Calculated properties

Q: What does r²SCAN+rVV10 give for the etch step (*O)3Si(NH2) + HF(g) + HF(g) → (*O)3SiF + HF(g) + NH3(g) (HF replacing NH2, with a second HF as the proton's relay) on α-cristobalite SiO2(101) with 4.9 NH2 per 100 Å² (1.63 nm² cell) (remark: this method missed its lab check on barriers; the surface is metastable, as it has a lower form)?
A: The E_act (adsorbed reactants → TS) is 0.60 eV, the TS energy relative to isolated reactants is -0.93 eV, the reverse activation energy relative to the adsorbed products is 0.67 eV and the overall energy barrier (largest increase from any state to a subsequent one, including desorption) is 0.89 eV.